Simulation summary

Crystal & Space group & System & measured & Theory & Remark & Result \\
\hline
Bi$_{2}$Se$_{3}$ & P31c & under biaxial strain of +2% in the (10$\bar{1}$0) plane, other dimensions fixed & unstrained Bi2Se3 (tetradymite, R-3m): band gap 0.27 eV (298 K) & DFT-PBEsol & - & computed bandgap energy 0.4 eV \\
Cu$_{6}$NAsBi$_{2}$ & Fm$\bar{3}$m & - & - & vdW-DF-C09 & doubtful: it includes the strain energy of another functional's geometry & formation energy per atom 0.4 eV per atom \\
HfZrSnO6 & I4mm & - & - & MS-B86bl & - & computed E$_{g}$^dir 2.216 eV \\
Al$_{2}$Ga$_{4}$P$_{3}$As$_{3}$ & Pm & - & - & PET-OMat-S (machine-learned potential) & - & formation energy per atom -0.4 eV per atom \\